Simulation summary

| compound | case | functional | remark | result |
|---|---|---|---|---|
| interstitial H in a-InGaZnO4 at a reduced density of 5.53 g/cm³ | site-averaged | DFT (r2SCAN) | a learned potential made the glass; not checked against measurements; in r2SCAN it would probably ionise first at some sites | lowest single-hop barrier (charge -1, H moves among the metals) 0.89 eV |
| a-SiO2 (4.1 OH/nm²) | tricarbonyl(trimethylenemethane)ruthenium adsorbed on a full inhibitor layer of benzotriazole (bound by benzotriazole + OH* → C6H4N3* + H2O; 2.1 per nm²), less one molecule per cell,, in-plane cell area 1.45 nm² | ωB97M-V//r2SCAN+rVV10 | not checked against measurements; one patch of a glass that a learned potential made; the reference layer relaxed to a lower form; the slab has a lower form | molecular adsorption energy (negative if bound) -0.80 eV |